DFT results

CaMg3SiN4 [I41/a]
functional: DFT (r2SCAN)
electrons per atom (filled shells, Si 3p): 1.1
band centre from the valence band top (filled shells, Si 3p): -3.77 eV
electrons per atom (filled shells, N 2p): 4.9
band centre from the valence band top (filled shells, N 2p): -2.05 eV